Computed values

r2SCAN gives tetragonal CePd2P2 (space group I4/mmm) a formation energy per atom of -1.06 eV atom⁻¹.
r2SCAN gives monoclinic Sc7Zr3 (space group C2/m) a formation energy per atom of 0.07 eV atom⁻¹.
r2SCAN predicts that Mg4Pd5Cu (space group P4/mmm) has a formation energy per atom of -0.61 eV atom⁻¹.
r2SCAN predicts that monoclinic Rh2SnSi (space group P21/c) has a formation energy per atom of -0.70 eV atom⁻¹.
r2SCAN+U predicts that tetragonal AgCu3O4 (space group P42/m) has a formation energy per atom of -0.62 eV atom⁻¹.
r2SCAN predicts that tetragonal Ba2AgAl4Si3 (space group P-4m2) has a formation energy per atom of -0.27 eV atom⁻¹.
r2SCAN+rVV10 predicts that NaLi2AsBr6 (space group R3) has a formation energy per atom of -1.20 eV atom⁻¹.
r2SCAN+U gives rhombohedral Ca3FeRhO6 (space group R-3c) a formation energy per atom of -2.45 eV atom⁻¹.
r2SCAN+rVV10 predicts that rhombohedral Pd4AuTe8 (space group R-3m) has a formation energy per atom of -0.23 eV atom⁻¹.
r2SCAN gives L12 CrNi3 a formation energy per atom of 0.02 eV atom⁻¹.
r2SCAN+rVV10 predicts that triclinic Ag2Cl13 (space group P-1) has a formation energy per atom of -0.29 eV atom⁻¹.
r2SCAN gives Na8HfP4 (space group Fd-3m) a formation energy per atom of -0.66 eV atom⁻¹.
r2SCAN predicts that hexagonal Th2AuSi3 (space group P-6m2) has a formation energy per atom of -0.80 eV atom⁻¹.
r2SCAN+rVV10 predicts that KHgAuSe2 (space group P2/c) has a formation energy per atom of -0.57 eV atom⁻¹.
r2SCAN gives Hf2MnRh (space group Fm-3m) a formation energy per atom of -0.48 eV atom⁻¹.
r2SCAN+U predicts that monoclinic AgMo2O2(PO4)(P2O7) (space group P21/c) has a formation energy per atom of -2.14 eV atom⁻¹.